First-principles data

When CsHfLiSe₃ (No. 11) is calculated with r2SCAN+rVV10, the modulus of the lithium nuclear quadrupole coupling e²Qq/h is 0.022 MHz, the highest-frequency Li NQR line is 0.012 MHz, the electric field gradient (EFG) Vzz at hafnium nuclei is -9.83 ×10²¹ V/m², the asymmetry parameter of the electric field gradient at Hf is 0.34, the modulus of the hafnium nuclear quadrupole coupling e²Qq/h is 801 MHz and the highest-frequency Hf NQR line is 170 MHz.
When Na6CoBr6Cl2 (R-3m) is calculated with r2SCAN+U+rVV10, the modulus of the bromine nuclear quadrupole coupling e²Qq/h is 80.2 MHz, the highest-frequency Br NQR line is 40.2 MHz, the electric field gradient (EFG) Vzz at chlorine nuclei is -0.054 ×10²¹ V/m², the asymmetry parameter of the electric field gradient at Cl is 0.00, the modulus of the chlorine nuclear quadrupole coupling e²Qq/h is 0.107 MHz and the highest-frequency Cl NQR line is 0.053 MHz.